Relaxed structures from a DFT study of these cases:
- N on Si's site with added H near the interface of Si3N4 on Si(001)
- N on Si's site near the interface of Si3N4 on Si(001)

They can include metastable forms and reference structures, such as a clean host or a free molecule. Learned potentials proposed many of the starting structures, and made any amorphous part.

A periodic cell (H19N73Si162), relaxed in r2SCAN:
254
Lattice="11.5491 0 0 0 11.5491 0 0.5542 0.4135 28.1478" pbc="T T T"
N 6.864 3.54 0.023
Si 6.569 8.956 0.04
N 11.403 5.042 0.105
N 6.559 10.643 0.121
H 0.107 6.005 0.29
N 4.04 3.945 0.465
N 4.158 0.226 0.575
Si 9.721 0.461 0.796
Si 9.92 4.567 0.983
Si 9.731 8.476 0.956
Si 2.484 3.465 1.149
Si 5.644 3.8 1.211
Si 2.55 11.519 1.237
Si 2.824 7.715 1.33
Si 5.648 11.413 1.413
Si 5.221 7.828 1.543
Si 9.973 2.366 2.218
Si 2.133 5.656 2.355
Si 9.776 6.393 2.381
Si 5.893 5.802 2.512
Si 9.646 10.197 2.484
Si 5.998 1.912 2.574
Si 2.173 9.626 2.577
Si 2.274 1.801 2.705
Si 5.724 9.669 2.929
Si 8.043 2.142 3.723
Si 0.189 6.037 3.71
Si 0.207 2.128 3.791
Si 7.882 6.032 3.777
Si 0.109 9.856 3.775
Si 3.977 5.752 3.897
Si 7.837 9.823 3.95
Si 4.154 1.91 4.057
Si 3.851 9.707 4.225
Si 0.192 4.083 5.118
Si 7.94 4.053 5.118
Si 0.176 0.197 5.197
Si 7.905 0.244 5.223
Si 0.175 7.897 5.16
Si 7.862 7.862 5.249
Si 4.059 3.902 5.309
Si 3.963 7.673 5.334
Si 4.016 0.096 5.494
Si 9.836 4.02 6.522
Si 9.819 0.142 6.601
Si 2.074 3.996 6.572
Si 6.036 3.993 6.567
Si 2.033 7.806 6.63
Si 5.949 7.799 6.619
Si 9.813 7.818 6.571
Si 6.026 0.149 6.684
Si 2.025 0.166 6.692
Si 9.825 2.108 7.921
Si 2.053 2.113 7.993
Si 5.994 2.104 7.984
Si 2.068 5.886 7.979
Si 5.995 5.882 7.979
Si 9.815 5.896 7.953
Si 2.08 9.73 7.984
Si 5.988 9.723 7.983
Si 9.815 9.733 7.959
Si 4.025 2.102 9.299
Si 7.925 2.092 9.324
Si 4.034 5.899 9.297
Si 11.714 5.873 9.349
Si 4.036 9.728 9.311
Si 11.699 2.099 9.354
Si 7.905 5.868 9.359
Si 7.897 9.698 9.355
Si 11.726 9.7 9.357
Si 4.035 11.684 10.605
Si 7.911 11.69 10.629
Si 11.73 11.675 10.636
Si 4.027 4.007 10.693
Si 4.043 7.793 10.697
Si 7.892 7.769 10.743
Si 11.732 7.765 10.744
Si 7.898 3.962 10.772
Si 11.723 3.998 10.757
Si 5.963 11.713 11.942
Si 9.824 11.621 11.994
Si 2.12 11.691 11.963
Si 2.131 4.019 12.089
Si 5.917 3.966 12.098
Si 9.83 3.96 12.148
Si 9.808 7.742 12.119
Si 2.135 7.76 12.093
Si 5.946 7.758 12.103
Si 2.165 2.049 13.35
Si 2.099 9.768 13.304
Si 6.027 9.802 13.273
Si 9.869 1.948 13.38
Si 5.852 2.005 13.412
Si 9.821 9.718 13.383
Si 5.912 5.832 13.556
Si 2.159 5.87 13.578
Si 9.796 5.857 13.573
Si 4.082 9.903 14.525
Si 7.865 1.938 14.575
Si 0.296 1.913 14.711
Si 7.889 9.704 14.709
Si 11.757 9.704 14.717
Si 3.937 2.032 14.905
Si 7.83 5.787 14.939
Si 11.754 5.862 14.92
Si 4.054 5.825 15.078
Si 4.193 8.098 15.909
Si 7.869 11.666 16
Si 7.869 3.678 16.101
Si 11.714 3.793 16.082
Si 0.448 11.555 16.133
Si 7.816 7.821 16.162
Si 11.854 7.87 16.197
Si 3.771 11.568 16.182
Si 3.968 3.771 16.583
N 2.11 11.244 16.937
H 9.698 9.768 17.072
Si 9.842 0.643 17.293
Si 9.821 3.131 17.3
Si 9.792 8.284 17.307
Si 2.393 8.532 17.259
Si 5.931 11.63 17.437
Si 5.935 8.462 17.458
Si 6.145 3.181 17.651
Si 1.769 3.503 17.755
H 1.958 1.177 18.036
N 2.151 10.171 17.987
N 6.055 10.057 18.213
N 6.234 1.508 18.474
N 2.806 7.38 18.491
N 1.543 1.949 18.569
H 6.37 6.537 18.719
N 5.692 7.296 18.716
N 9.794 4.015 18.876
N 6.62 4.317 18.941
H 11.611 7.311 18.91
H 6.811 10.032 18.909
N 1.273 4.702 18.959
Si 4.2 6.814 19.388
N 11.199 9.951 19.421
Si 9.995 11.213 19.445
N 3.984 5.094 19.458
Si 1.405 7.394 19.506
Si 9.884 8.763 19.607
Si 1.343 10.243 19.618
Si 8.208 4.079 19.664
Si 11.303 4.329 19.776
Si 0.787 1.482 20.076
N 8.813 10.124 20.126
Si 6.404 1.693 20.229
Si 5.341 4.3 20.196
N 10.703 0.913 20.325
Si 2.423 4.974 20.3
N 1.806 8.851 20.399
H 10.059 1.667 20.549
N 7.813 2.638 20.619
N 5.09 2.709 20.709
N 0.5 3.034 20.692
N 1.686 11.617 20.673
N 1.748 6.45 20.84
H 4.034 10.282 20.854
N 9.305 7.804 20.966
N 8.374 5.081 21.07
H 6.139 8.669 21.051
N 4.193 7.204 21.162
N 10.933 5.148 21.285
N 5.997 0.585 21.525
Si 2.639 7.838 21.481
H 6.504 5.795 21.592
Si 8.372 9.255 21.583
N 5.766 5.106 21.671
Si 9.569 6.199 21.671
N 6.644 9.258 21.712
N 3.058 4.432 21.83
N 3.999 10.42 21.866
Si 8.281 3.627 21.992
Si 11.237 3.572 22.071
Si 4.88 1.815 22.17
Si 4.278 5.741 22.211
Si 2.659 11.51 22.175
Si 5.712 10.593 22.292
N 3.161 1.611 22.368
N 9.777 2.834 22.381
H 11.581 8.835 22.499
Si 2.495 3.145 22.841
H 11.01 11.635 22.791
N 11.306 8.013 23.025
N 2.41 8.15 23.068
N 0.811 3.086 23.23
N 8.973 9.576 23.222
N 9.273 6.459 23.408
N 7.978 3.844 23.707
N 5.436 2.053 23.824
Si 9.82 8.117 23.818
N 2.09 10.882 23.762
N 10.89 11.566 23.802
N 8.223 0.977 23.856
Si 9.098 2.452 23.901
N 4.213 5.987 23.919
Si 1.118 7.47 23.887
N 6.061 10.842 24.002
N 1.359 5.83 24.088
H 4.424 7.947 24.235
Si 9.231 11.112 24.172
Si 2.671 9.297 24.288
Si 6.59 0.903 24.446
N 3.083 3.56 24.377
H 0.592 5.335 24.536
Si 8.384 5.362 24.474
Si 2.821 5.235 24.748
N 4.3 8.856 24.672
Si 11.98 2.773 24.848
Si 0.803 11.574 24.755
N 7.034 6.33 24.887
Si 5.488 5.669 25.02
N 10.271 2.545 25.071
Si 4.463 2.821 25.073
N 1.415 8.469 25.289
Si 5.559 9.789 25.283
N 1.294 1.513 25.532
N 10.105 8.42 25.541
N 5.237 4.165 25.791
N 8.814 10.857 25.85
N 11.943 4.114 25.91
N 9.112 4.922 26.006
N 11.901 10.737 26.127
N 6.58 1.024 26.192
Si 10.3 3.758 26.247
Si 11.675 9.057 26.237
N 3.927 1.753 26.319
N 6.987 8.858 26.281
Si 8.828 9.244 26.346
Si 6.766 7.096 26.448
N 2.811 5.359 26.492
N 4.747 10.597 26.515
N 5.188 6.544 26.575
Si 2.307 1.734 26.941
Si 8.004 0.401 27.032
Si 5.038 0.65 27
H 4.032 10.056 26.984
Si 4.441 5.084 27.075
Si 1.417 4.595 27.167
H 10.236 3.273 27.623
Si 8.581 5.102 27.68
N 7.784 6.599 27.696
Si 12.004 11.088 27.81
N 9.037 1.335 27.907
N 2.056 3.196 27.941
H 2.99 8.303 28.048
N 11.613 9.26 28.007
N 2.041 11.894 27.991
H 7.764 2.987 28.116
H 8.388 7.326 28.07
N 8.854 9.012 28.056

A periodic cell (H19N73Si162), relaxed in r2SCAN:
254
Lattice="11.5491 0 0 0 11.5491 0 0.5542 0.4135 28.1478" pbc="T T T"
N 6.851 3.531 0.021
Si 6.565 8.949 0.038
N 11.393 5.028 0.083
N 6.557 10.636 0.12
H 0.089 5.996 0.253
N 4.03 3.945 0.456
N 4.156 0.223 0.569
Si 9.714 0.453 0.793
Si 9.919 4.554 0.977
Si 9.724 8.463 0.957
Si 2.473 3.466 1.139
Si 5.633 3.801 1.209
Si 2.547 11.521 1.234
Si 2.82 7.723 1.334
Si 5.646 11.413 1.409
Si 5.217 7.831 1.548
Si 9.968 2.364 2.217
Si 2.128 5.664 2.354
Si 9.771 6.385 2.377
Si 5.887 5.805 2.515
Si 9.638 10.194 2.481
Si 5.991 1.918 2.575
Si 2.171 9.635 2.583
Si 2.27 1.809 2.701
Si 5.722 9.675 2.931
Si 8.036 2.157 3.726
Si 0.186 6.05 3.71
Si 0.205 2.142 3.789
Si 7.878 6.043 3.78
Si 0.104 9.87 3.775
Si 3.972 5.767 3.902
Si 7.832 9.836 3.957
Si 4.148 1.928 4.059
Si 3.85 9.723 4.231
Si 0.191 4.1 5.118
Si 7.937 4.07 5.128
Si 0.173 0.216 5.195
Si 7.901 0.262 5.226
Si 0.171 7.914 5.161
Si 4.058 3.922 5.318
Si 3.962 7.69 5.345
Si 7.859 7.876 5.258
Si 4.012 0.117 5.497
Si 9.839 4.045 6.527
Si 9.819 0.171 6.601
Si 2.07 4.021 6.578
Si 6.033 4.023 6.584
Si 2.027 7.832 6.636
Si 5.947 7.823 6.636
Si 9.813 7.844 6.578
Si 2.02 0.192 6.693
Si 6.022 0.179 6.689
Si 9.829 2.135 7.926
Si 2.049 2.138 7.997
Si 5.994 2.132 7.997
Si 2.062 5.914 7.988
Si 5.993 5.912 8.008
Si 9.822 5.923 7.962
Si 2.074 9.761 7.987
Si 5.987 9.758 7.993
Si 9.818 9.767 7.961
Si 4.02 2.134 9.305
Si 7.933 2.126 9.33
Si 4.018 5.938 9.319
Si 4.028 9.772 9.316
Si 11.7 2.128 9.366
Si 7.921 5.904 9.377
Si 11.715 5.911 9.37
Si 7.904 9.749 9.358
Si 11.724 9.744 9.368
Si 4.024 0.174 10.619
Si 7.931 0.186 10.649
Si 11.732 0.165 10.662
Si 4.01 4.036 10.704
Si 4.022 7.848 10.71
Si 7.915 7.826 10.742
Si 7.915 3.991 10.785
Si 11.722 4.028 10.772
Si 11.731 7.815 10.758
Si 5.966 0.201 11.934
Si 2.119 0.184 11.998
Si 9.838 11.664 12.038
Si 2.119 4.043 12.118
Si 5.917 4 12.082
Si 5.955 7.812 12.068
Si 9.819 7.838 12.144
Si 2.117 7.857 12.13
Si 9.844 3.984 12.183
Si 6.049 9.835 13.255
Si 5.856 2.045 13.399
Si 2.135 2.079 13.408
Si 2.06 9.854 13.395
Si 9.906 1.978 13.452
Si 5.929 5.888 13.503
Si 9.777 5.926 13.546
Si 9.891 9.795 13.47
Si 2.143 5.931 13.561
Si 4.112 9.961 14.5
Si 7.857 1.966 14.572
Si 7.899 9.743 14.701
Si 0.319 1.907 14.864
Si 3.95 2.047 14.905
Si 7.816 5.839 14.916
Si 11.729 6.009 14.882
Si 11.777 9.999 14.918
Si 4.075 5.933 15.004
Si 4.214 8.166 15.901
Si 11.605 3.919 16.015
Si 7.818 11.696 15.997
Si 7.848 3.726 16.069
Si 7.812 7.856 16.149
Si 11.858 8.007 16.175
Si 3.823 11.581 16.197
Si 4.075 3.884 16.479
Si 0.506 0.319 16.69
N 2.231 11.152 16.914
H 9.62 9.783 17.122
Si 9.698 0.682 17.336
Si 9.761 3.15 17.295
Si 9.788 8.296 17.289
Si 2.41 8.552 17.258
Si 1.853 4.105 17.424
Si 5.925 11.651 17.424
Si 5.945 8.494 17.459
Si 6.166 3.206 17.656
N 2.233 10.162 18.031
N 6.066 10.084 18.217
N 0.845 1.092 18.418
H 1.863 1.175 18.4
N 6.21 1.54 18.464
N 2.792 7.339 18.457
H 6.385 6.581 18.746
N 5.682 7.315 18.708
N 9.757 4.04 18.854
H 11.608 7.252 18.86
H 6.842 10.057 18.893
N 6.619 4.329 18.954
N 1.306 4.587 18.97
N 3.989 5.092 19.447
Si 4.196 6.817 19.373
N 11.136 9.941 19.402
Si 1.389 7.407 19.474
Si 9.848 11.15 19.469
Si 9.861 8.7 19.591
Si 1.298 10.273 19.585
Si 8.198 4.078 19.68
Si 11.273 4.23 19.73
Si 0.465 1.233 20.127
N 8.708 9.992 20.073
Si 6.39 1.69 20.222
Si 5.339 4.296 20.202
Si 2.446 4.979 20.3
N 1.765 8.851 20.362
N 10.441 0.708 20.591
N 7.797 2.632 20.623
N 11.944 2.869 20.578
N 5.08 2.706 20.715
N 1.73 6.442 20.799
H 4.005 10.293 20.841
N 1.586 11.575 20.768
H 9.823 1.461 20.884
N 9.317 7.742 20.97
H 6.107 8.667 21.027
N 8.382 5.057 21.093
N 4.164 7.202 21.146
N 10.959 5.062 21.244
N 5.985 0.562 21.506
Si 2.606 7.847 21.454
H 6.501 5.796 21.596
Si 8.338 9.18 21.577
N 5.755 5.114 21.668
Si 9.606 6.148 21.674
N 6.608 9.208 21.731
N 3.045 4.419 21.818
N 3.974 10.411 21.856
Si 11.234 3.484 22.012
Si 8.271 3.603 22.004
Si 4.876 1.79 22.168
Si 4.267 5.752 22.205
Si 2.629 11.491 22.198
Si 5.692 10.568 22.285
N 3.166 1.587 22.367
N 9.763 2.808 22.389
H 11.564 8.813 22.485
Si 2.499 3.116 22.826
H 10.999 11.565 22.788
N 11.299 7.988 23.012
N 2.396 8.145 23.05
N 0.811 3.033 23.179
N 8.956 9.532 23.21
N 9.301 6.41 23.413
N 7.968 3.812 23.718
N 8.216 0.948 23.849
N 5.436 2.035 23.818
Si 9.817 8.085 23.815
N 2.091 10.865 23.789
N 10.883 11.522 23.803
Si 9.09 2.422 23.908
N 4.207 5.977 23.91
Si 1.112 7.454 23.874
N 6.047 10.824 23.994
N 1.361 5.812 24.058
H 4.416 7.927 24.236
Si 9.221 11.077 24.162
Si 2.662 9.277 24.288
Si 6.583 0.881 24.441
N 3.075 3.544 24.362
H 0.588 5.313 24.489
Si 8.388 5.331 24.478
Si 2.816 5.221 24.734
N 4.29 8.837 24.671
Si 11.981 2.754 24.816
Si 0.792 11.55 24.761
N 7.04 6.309 24.878
Si 5.488 5.654 25.008
N 10.275 2.521 25.062
Si 4.457 2.804 25.062
N 1.405 8.444 25.283
Si 5.55 9.771 25.279
N 1.286 1.498 25.521
N 10.1 8.401 25.537
N 5.228 4.152 25.778
N 8.805 10.836 25.843
N 11.949 4.101 25.873
N 9.112 4.89 26.01
N 11.897 10.716 26.136
N 6.575 1.007 26.184
Si 10.312 3.734 26.239
Si 11.671 9.037 26.239
N 3.92 1.738 26.309
N 6.981 8.842 26.277
Si 8.822 9.225 26.343
Si 6.766 7.08 26.44
N 2.805 5.351 26.476
N 4.744 10.582 26.514
N 5.187 6.53 26.561
Si 2.299 1.722 26.932
Si 5.032 0.637 26.994
H 4.026 10.044 26.982
Si 8.002 11.936 27.025
Si 1.41 4.582 27.145
Si 4.434 5.074 27.062
H 10.281 3.261 27.622
Si 8.578 5.083 27.679
N 7.785 6.583 27.686
Si 12 11.072 27.815
N 9.039 1.325 27.892
N 2.05 3.189 27.927
N 11.609 9.241 28.01
N 2.037 11.887 27.989
H 7.745 2.977 28.115
H 8.381 7.311 28.07
H 2.988 8.316 28.051
N 8.848 8.999 28.053

A periodic cell (H19N73Si162), relaxed in r2SCAN:
254
Lattice="11.5491 0 0 0 11.5491 0 0.5542 0.4135 28.1478" pbc="T T T"
N 6.865 3.542 0.026
Si 6.569 8.96 0.037
N 11.405 5.047 0.111
N 6.56 10.646 0.124
H 0.101 6.014 0.289
N 4.039 3.949 0.462
N 4.157 0.23 0.576
Si 9.721 0.466 0.791
Si 9.921 4.572 0.987
Si 9.733 8.479 0.95
Si 2.484 3.468 1.147
Si 5.642 3.802 1.21
Si 2.548 11.52 1.236
Si 2.821 7.715 1.325
Si 5.645 11.415 1.412
Si 5.219 7.831 1.539
Si 9.971 2.369 2.217
Si 2.13 5.657 2.351
Si 9.775 6.399 2.382
Si 5.888 5.804 2.51
Si 9.645 10.2 2.479
Si 5.994 1.913 2.571
Si 2.168 9.626 2.572
Si 2.271 1.802 2.702
Si 5.719 9.669 2.926
Si 8.039 2.142 3.719
Si 0.187 6.037 3.708
Si 0.204 2.128 3.788
Si 7.878 6.034 3.772
Si 0.105 9.855 3.771
Si 3.972 5.752 3.893
Si 7.833 9.823 3.944
Si 4.15 1.909 4.053
Si 3.845 9.706 4.221
Si 0.187 4.083 5.113
Si 7.933 4.053 5.113
Si 0.171 0.196 5.192
Si 7.899 0.242 5.218
Si 0.17 7.896 5.156
Si 7.854 7.863 5.244
Si 4.052 3.901 5.302
Si 3.955 7.671 5.329
Si 4.009 0.095 5.489
Si 9.829 4.017 6.514
Si 9.812 0.139 6.595
Si 2.068 3.993 6.566
Si 6.027 3.992 6.56
Si 2.026 7.805 6.626
Si 5.94 7.797 6.612
Si 9.804 7.816 6.563
Si 6.018 0.147 6.677
Si 2.018 0.163 6.687
Si 9.817 2.105 7.913
Si 9.802 5.893 7.943
Si 2.045 2.11 7.986
Si 5.983 2.102 7.976
Si 2.06 5.883 7.972
Si 5.982 5.88 7.971
Si 2.072 9.728 7.979
Si 5.977 9.721 7.975
Si 9.806 9.729 7.953
Si 4.016 2.1 9.292
Si 7.915 2.089 9.313
Si 11.691 2.094 9.346
Si 4.023 5.897 9.295
Si 7.891 5.861 9.348
Si 11.702 5.869 9.334
Si 4.027 9.726 9.307
Si 7.886 9.692 9.344
Si 11.717 9.696 9.351
Si 4.021 11.681 10.598
Si 7.901 11.685 10.614
Si 11.719 11.671 10.63
Si 4.013 4.003 10.688
Si 11.708 3.997 10.742
Si 4.029 7.793 10.695
Si 7.879 7.761 10.73
Si 11.72 7.755 10.731
Si 7.883 3.956 10.762
Si 5.955 11.707 11.927
Si 9.807 11.616 11.982
Si 2.109 11.69 11.959
Si 2.111 4.027 12.076
Si 5.903 3.955 12.094
Si 9.817 3.955 12.132
Si 5.937 7.741 12.097
Si 9.795 7.731 12.099
Si 2.116 7.751 12.088
Si 2.118 2.058 13.332
Si 2.052 9.763 13.296
Si 6.029 9.795 13.253
Si 9.85 1.945 13.365
Si 5.829 1.986 13.407
Si 9.817 9.706 13.359
Si 5.896 5.816 13.558
Si 2.155 5.866 13.582
Si 9.791 5.851 13.554
Si 4.069 9.816 14.477
Si 7.847 1.957 14.569
Si 11.806 1.929 14.713
Si 7.891 9.671 14.689
Si 11.72 9.75 14.734
Si 3.895 2.062 14.878
Si 7.828 5.771 14.918
Si 11.742 5.873 14.905
Si 4.051 5.779 15.1
Si 4.206 8.063 15.918
Si 7.994 11.653 15.942
Si 3.492 11.53 15.963
Si 7.887 3.683 16.11
Si 11.714 3.817 16.068
Si 7.845 7.793 16.147
Si 11.85 7.885 16.172
Si 0.385 11.609 16.191
Si 3.922 3.7 16.656
N 2.029 11.149 16.854
H 4.738 11.643 16.999
H 9.673 9.763 17.074
Si 2.391 8.513 17.238
Si 9.868 0.683 17.335
Si 9.839 3.147 17.31
Si 9.803 8.284 17.31
Si 5.983 8.433 17.441
Si 6.33 11.606 17.57
Si 6.177 3.185 17.659
Si 1.657 3.329 17.791
N 2.138 10.151 17.948
N 6.184 10.021 18.23
N 1.165 1.845 18.428
N 6.381 1.491 18.525
N 2.818 7.368 18.469
N 5.702 7.292 18.707
H 6.405 6.56 18.776
N 9.802 4.009 18.889
H 11.627 7.309 18.88
N 6.641 4.309 18.955
N 1.287 4.654 18.958
H 6.729 9.897 19.09
N 4.002 5.089 19.448
Si 4.208 6.806 19.376
N 11.193 9.959 19.414
Si 1.417 7.396 19.485
Si 9.983 11.215 19.488
Si 9.886 8.764 19.61
Si 1.348 10.265 19.59
Si 8.229 4.08 19.688
Si 11.327 4.289 19.79
Si 0.718 1.467 20.012
N 8.8 10.11 20.13
Si 5.348 4.292 20.197
Si 6.449 1.699 20.284
Si 2.429 4.966 20.275
N 10.658 0.873 20.429
N 1.821 8.86 20.363
H 10.025 1.617 20.707
N 5.101 2.693 20.699
N 7.83 2.654 20.664
N 0.498 3.002 20.726
N 1.682 11.629 20.651
N 1.763 6.453 20.817
H 4.035 10.286 20.85
N 9.311 7.8 20.97
N 8.383 5.093 21.087
N 4.204 7.208 21.15
H 6.092 8.577 21.181
N 10.949 5.14 21.292
N 6.012 0.582 21.549
Si 2.644 7.847 21.459
H 6.516 5.773 21.602
Si 8.366 9.242 21.588
N 5.765 5.097 21.673
Si 9.594 6.198 21.679
N 6.634 9.256 21.715
N 3.059 4.433 21.817
N 3.995 10.431 21.86
Si 8.292 3.649 22.024
Si 11.247 3.569 22.089
Si 2.641 11.52 22.15
Si 4.873 1.811 22.174
Si 4.276 5.74 22.204
Si 5.704 10.59 22.303
N 3.161 1.614 22.367
N 9.78 2.853 22.416
H 11.579 8.843 22.495
Si 2.491 3.148 22.834
H 11 11.662 22.789
N 11.306 8.016 23.016
N 2.409 8.158 23.047
N 8.972 9.577 23.223
N 0.815 3.094 23.253
N 9.284 6.46 23.416
N 7.973 3.853 23.734
N 2.084 10.89 23.75
N 5.437 2.057 23.825
Si 9.824 8.121 23.819
N 10.887 11.577 23.802
N 8.221 0.982 23.863
Si 9.096 2.458 23.926
N 4.215 5.994 23.913
Si 1.122 7.474 23.873
N 6.056 10.845 24.011
N 1.364 5.835 24.082
H 4.414 7.945 24.244
Si 9.232 11.117 24.173
Si 2.667 9.307 24.27
Si 6.587 0.906 24.448
N 3.091 3.567 24.369
H 0.594 5.34 24.523
Si 8.39 5.373 24.487
Si 2.824 5.239 24.743
N 4.295 8.863 24.665
Si 0.803 11.579 24.748
Si 11.976 2.776 24.862
N 7.037 6.34 24.891
Si 5.49 5.675 25.016
N 10.268 2.545 25.097
Si 4.464 2.827 25.071
N 1.416 8.474 25.275
Si 5.552 9.791 25.287
N 1.294 1.516 25.538
N 10.108 8.425 25.541
N 5.239 4.172 25.789
N 11.943 4.123 25.916
N 8.815 10.861 25.851
N 9.118 4.936 26.02
N 11.905 10.739 26.122
N 6.578 1.027 26.194
Si 11.68 9.06 26.23
N 3.928 1.76 26.32
Si 10.303 3.768 26.261
N 6.986 8.863 26.285
Si 8.829 9.247 26.346
N 2.812 5.363 26.489
Si 6.764 7.101 26.451
N 4.743 10.6 26.521
N 5.185 6.551 26.573
Si 2.308 1.738 26.942
Si 8.003 0.405 27.032
Si 5.035 0.654 27.001
H 4.017 10.066 26.981
Si 4.441 5.088 27.071
Si 1.418 4.602 27.169
H 10.243 3.288 27.64
Si 8.58 5.109 27.689
N 7.776 6.603 27.705
Si 12.005 11.091 27.803
N 9.034 1.341 27.908
N 2.055 3.201 27.942
H 2.987 8.303 28.043
N 11.615 9.263 28.002
N 2.041 11.897 27.991
H 7.766 2.991 28.117
H 8.382 7.33 28.076
N 8.854 9.014 28.055
